formula, space group, theory, result
Bi5Ru2O12, No. 12, r²SCAN shifted to the HSE06 gap, theoretical excess of the optical onset over the energy gap 0.16 eV; direct absorption onset at α = 10 μm⁻¹ 1.86 eV; direct-transition absorption coefficient α(589 nm) 29 per μm; theoretical maximum power conversion efficiency of a 0.5 μm thick solar cell from direct absorption 25.5 %
BaLa2Te4, Cmcm, r²SCAN+rVV10 shifted to the HSE06 gap, theoretical excess of the optical onset over the energy gap 0.58 eV; direct absorption onset at α = 10 μm⁻¹ 2.58 eV; direct-transition absorption coefficient α(589 nm) 1.8 per μm; theoretical maximum power conversion efficiency of a 0.5 μm thick solar cell from direct absorption 17.0 %
Rb2PaPu2Se6, No. 12, r²SCAN+rVV10 shifted to the HSE06 gap, theoretical excess of the optical onset over the energy gap 0.02 eV; direct absorption onset at α = 10 μm⁻¹ 2.24 eV; direct-transition absorption coefficient α(589 nm) 0.00 per μm; theoretical maximum power conversion efficiency of a 0.5 μm thick solar cell from direct absorption 11.0 %
K2NaUBr8, P2/m, r²SCAN+U shifted to the HSE06 gap, theoretical excess of the optical onset over the energy gap 0.07 eV; direct absorption onset at α = 10 μm⁻¹ 3.05 eV; direct-transition absorption coefficient α(589 nm) 7.5 per μm; theoretical maximum power conversion efficiency of a 0.5 μm thick solar cell from direct absorption 24.0 %
Na2PtC2, No. 164, r²SCAN shifted to the HSE06 gap + spin-orbit coupling, theoretical excess of the optical onset over the energy gap 0.15 eV; direct absorption onset at α = 10 μm⁻¹ 1.25 eV; theoretical maximum power conversion efficiency of a 0.5 μm thick solar cell from direct absorption 18.5 %
K2ZrI4Cl2, No. 12, r²SCAN+rVV10 shifted to the HSE06 gap, theoretical excess of the optical onset over the energy gap 0.28 eV; direct absorption onset at α = 10 μm⁻¹ 3.03 eV; direct-transition absorption coefficient α(589 nm) 0.00 per μm; theoretical maximum power conversion efficiency of a 0.5 μm thick solar cell from direct absorption 6.3 %
BiCu2AlSe4, No. 121, r²SCAN+rVV10 shifted to the HSE06 gap, theoretical excess of the optical onset over the energy gap 0.92 eV; direct absorption onset at α = 10 μm⁻¹ 2.30 eV; direct-transition absorption coefficient α(589 nm) 5.4 per μm; theoretical maximum power conversion efficiency of a 0.5 μm thick solar cell from direct absorption 10.2 %
AgNb2O6, P21/c, r²SCAN shifted to the HSE06 gap, theoretical excess of the optical onset over the energy gap 0.02 eV; direct absorption onset at α = 10 μm⁻¹ 1.96 eV; direct-transition absorption coefficient α(589 nm) 77 per μm; theoretical maximum power conversion efficiency of a 0.5 μm thick solar cell from direct absorption 23.7 %